Calculated properties

C solute at the Σ5(310)[001] STGB in fcc Rh, A = 0.91 nm² per solute / GGA-PBEsol (remark: the same calculation in r2SCAN missed its lab check) / segregation energy at the most stable site, relative to an interstitial site in bulk Rh (negative = favorable segregation): -0.82 eV